Calculated properties

VZrHfTe₆ (Cm)
functional: rVV10
density of states N(E) averaged over approximately E_F ± 0.2 eV: 0.600 states/eV per atom
spin polarization near E_F: 64.05 %
largest single-site spin moment (m_max): 1.658 Bohr magnetons

Cu₇Au₃ (C2/m)
functional: vdW-DF
density of states N(E) averaged over approximately E_F ± 0.2 eV: 0.269 states/eV per atom

Ti2S3Te (P3m1), at 2 GPa
functional: TM
density of states N(E) averaged over approximately E_F ± 0.2 eV: 0.341 states/eV per atom

Pt₇Ru₂ (P-31m)
functional: DFT (LDA)
density of states N(E) averaged over approximately E_F ± 0.2 eV: 1.429 states/eV per atom

zirconium(IV) telluride (R-3m)
functional: r2SCAN+D3(BJ)
density of states N(E) averaged over approximately E_F ± 0.2 eV: 0.214 states/eV per atom
mean carrier speed at the Fermi energy: 4.303 10⁵ m/s
isotropic shear modulus μ (Hill approximation): 12.86 GPa
Hill Young's modulus E_H: 32.94 GPa
stiffness matrix element C11: 69.98 GPa
stiffness matrix element C12: 14.68 GPa

PdNi₂Ir₄Fe (Pm)
functional: DFT-r2SCAN
density of states N(E) averaged over approximately E_F ± 0.2 eV: 1.076 states/eV per atom
spin polarization near E_F: -13.13 %
largest single-site spin moment (m_max): 3.183 Bohr magnetons

Ga₄Ta₂Sc (I4/mmm)
functional: DFT (LDA)
density of states N(E) averaged over approximately E_F ± 0.2 eV: 0.400 states/eV per atom

ZnPt₄Co (P4/mmm)
functional: DFT-r2SCAN
density of states N(E) averaged over approximately E_F ± 0.2 eV: 0.595 states/eV per atom
spin polarization near E_F: -39.72 %
largest single-site spin moment (m_max): 2.247 Bohr magnetons
orbital magnetic moment of the most magnetic element: 0.060 Bohr magnetons

Co₂Ta (Cmcm)
functional: DFT-PBEsol
density of states N(E) averaged over approximately E_F ± 0.2 eV: 1.033 states/eV per atom

GeSi₇C₂ (Imm2), applied [010]–[001] shear of +0.75%
functional: DFT-r2SCAN
density of states N(E) averaged over approximately E_F ± 0.2 eV: 0.051 states/eV per atom
strain energy: 0.310 meV per atom
shear component of the stress tensor: 0.838 GPa

PbGeTe₆ (P4/mmm), (110) in-plane biaxial strain of +2.4%
functional: r2SCAN+rVV10
density of states N(E) averaged over approximately E_F ± 0.2 eV: 0.380 states/eV per atom
mean in-plane stress σ_∥ (positive = tensile): 1.380 GPa

CuMo (Pmma), at the lattice parameters of MoIr
functional: DFT-HSE06
density of states N(E) averaged over approximately E_F ± 0.2 eV: 0.519 states/eV per atom
mean carrier speed at the Fermi energy: 5.223 10⁵ m/s

AlWSe₄ (Cmmm)
functional: BEEF-vdW
density of states N(E) averaged over approximately E_F ± 0.2 eV: 0.727 states/eV per atom

InPdSr (P-62m)
functional: DFT-r2SCAN
remark: doubtful
density of states N(E) averaged over approximately E_F ± 0.2 eV: 0.510 states/eV per atom

In₃CoSc₃Ge₂ (P-62m)
functional: DFT (LDA)
density of states N(E) averaged over approximately E_F ± 0.2 eV: 0.402 states/eV per atom

Mo₃W₅ (P4/mmm)
functional: r2SCAN+SOC
remark: doubtful
density of states N(E) averaged over approximately E_F ± 0.2 eV: 0.394 states/eV per atom

TiV2N (P4/nmm), on the lattice of ZrV2N
functional: DFT-r2SCAN
density of states N(E) averaged over approximately E_F ± 0.2 eV: 0.819 states/eV per atom

Zn₂Rh₃Ba (P6/mmm), -3.6% biaxial strain parallel to (0001), zero out-of-plane strain
functional: DFT (LDA)
remark: doubtful: the average over energy may be far from the value at the Fermi level itself, and can even change the other way
density of states N(E) averaged over approximately E_F ± 0.2 eV: 0.997 states/eV per atom

AlCu (P-6m2)
functional: N12
remark: doubtful: it relaxed to a cell whose proportions differ from the given one's by over 8%
density of states N(E) averaged over approximately E_F ± 0.2 eV: 0.227 states/eV per atom
mean carrier speed at the Fermi energy: 12.86 10⁵ m/s
total energy with respect to the Cmcm structure: 215.7 meV per atom

Co₃Ru (P-6m2)
functional: rVV10
density of states N(E) averaged over approximately E_F ± 0.2 eV: 1.086 states/eV per atom
mean carrier speed at the Fermi energy: 3.164 10⁵ m/s
spin polarization near E_F: -21.95 %
largest single-site spin moment (m_max): 1.698 Bohr magnetons
MAE per atom (> 0 for easy axis): -0.056 meV per atom
uniaxial magnetocrystalline anisotropy constant K_u (positive for easy axis): -0.759 MJ/m³

Ru2NiCu2Al5 (Cm)
functional: optB86b-vdW
density of states N(E) averaged over approximately E_F ± 0.2 eV: 0.427 states/eV per atom

Sn₂VS₆ (R-3)
functional: DFT (LDA)
density of states N(E) averaged over approximately E_F ± 0.2 eV: 0.416 states/eV per atom

Cs2Cd2PBi (P4mm)
functional: TM
density of states N(E) averaged over approximately E_F ± 0.2 eV: 0.071 states/eV per atom

CaBaN₄ (C2), applied [001]–[010] shear of +4.5%
functional: DFT-r2SCAN
density of states N(E) averaged over approximately E_F ± 0.2 eV: 0.444 states/eV per atom
strain energy: 3.638 meV per atom
shear component of the stress tensor: 1.626 GPa